F-terminated Si₀.₅Ge₀.₅(100)-(2×1) with one F per dimer atom, etch step F2(g) → F (on a further Ge and a further Si) + F (on the site's neighbour Si), with the surface's Ge-Si parted (the first reaction of F2 near the Ge-Si dimer bond of (*Ge)(*Si)(*SiF)GeF), at a site with one Ge that starts bonded to F at 1.75, Si at 2.40, Si at 2.47 and Ge at 2.44 Å, 1.22 nm² cell by HSE06-D3(BJ)//r2SCAN+rVV10 (remark: its k-points omit Γ, so the gap may be too wide; one random arrangement of the alloy; the saddle may be that of another motion) → theoretical electronic gap of the thin slab model at the TS geometry, counting surface states 1.81 eV
noncrystalline SiO₂ surface with 4.1 OH per 100 Å², etch step (*O)3Si(OH) + H2O(g) → (*O)2Si(OH)2 + *OH (H2O breaking the Si-O back bond, with a neighbouring group of the surface as the proton's relay), scission of the 1.60 Å bond at the Si with starting Si-O bonds of 1.60, 1.63, 1.64 and 1.64 Å, in-plane cell area 1.45 nm² by HSE06-D3(BJ)//r2SCAN+rVV10 (remark: one patch of a glass that a learned potential made; one site of one small amorphous model; the surface is metastable, as it has a lower form) → theoretical HOMO–LUMO gap of the thin slab before the step, including surface states 7.32 eV, energy of the highest occupied state of the initial slab, referenced to vacuum -9.09 eV, vacuum-aligned LUMO level of the starting slab -1.78 eV
Si(100)-(2×1) with a monolayer of hydrogen (one H on every dimerized Si), reaction Si-H* + Al(acac)3 → Si-Al(acac)2* + Hacac (ligand exchange on a hydrogen-ended surface), 1.18 nm² supercell by r2SCAN+rVV10 (remark: its k-points omit Γ, so the gap may be too wide) → theoretical HOMO–LUMO gap of the thin slab before reaction (including surface states) 1.69 eV, theoretical thin-slab E_g including surface states after reaction and desorption of any gaseous byproduct 1.69 eV
β-Si3N4(0001) with 6.0 Si-H and 6.0 NH per nm², etch step (*N)2(*NH)SiH + HF(g) + NH3(g) → (*N)(*NH)SiHF + *NH + NH3(g) (HF breaking the Si-N back bond (to *N), with NH3 as the proton's relay), 1.50 nm² cell by HSE06-D3(BJ)//r2SCAN+rVV10 → theoretical HOMO–LUMO gap of the thin slab before the step, including surface states 4.92 eV, energy of the highest occupied state of the initial slab, referenced to vacuum -5.74 eV, vacuum-aligned LUMO level of the starting slab -0.82 eV, theoretical E_g (thin slab with surface states, after the step, any gaseous product desorbed) 4.95 eV, E_HOMO − E_vac of the slab (after the step, any gaseous product desorbed) -5.80 eV, lowest unoccupied energy level of the slab relative to vacuum after the reaction step and removal of any gaseous product -0.86 eV
Ge(110), with one H on each top Ge atom, etch step (*Ge)(*GeH)2Ge(OCH3) + HCl(g) → (*Ge)(*GeH)GeCl(OCH3) + *GeH2 (HCl breaking the Ge-Ge chain bond), 1.36 nm² cell by HSE06-D3(BJ)//r2SCAN+rVV10 (remark: its k-points omit Γ, so the gap may be too wide) → theoretical HOMO–LUMO gap of the thin slab before the step, including surface states 2.48 eV, energy of the highest occupied state of the initial slab, referenced to vacuum -5.02 eV, vacuum-aligned LUMO level of the starting slab -2.54 eV, theoretical electronic gap of the thin slab model at the TS geometry, counting surface states 2.12 eV, theoretical electronic gap of the thin slab model with surface-bound products, counting surface states 2.30 eV